DFT results

Task: estimate the TASK result for O-deficient site (V_O) with added S close to the a-HfO2/a-In2O3 interface (z = 2.4 Å into amorphous In2O3, with z = 0 at interface 1) (remark: one site in one model; a metastable level in HSE06; the glass itself may hold the carrier; includes a wider rearrangement of the stack; its depth differs with its charge; the same calculation in HSE06 missed its lab check).
Answer: transition level above valence band of amorphous In2O3 (+2/+1) 1.86 eV and transition level above valence band of amorphous In2O3 (+1/0) 0.31 eV